- Sc3Ti2B4C2H2 (R-3m): DFT-r2SCAN density 3.90 g/cm³, energy above competing phases 39 meV/atom, cohesive energy 5.94 eV/atom, states at Fermi level 0.20 per eV per atom
- Ba3Cu4P2 (P-3m1): vdW-DF-cx density 5.84 g/cm³, states at Fermi level 0.40 per eV per atom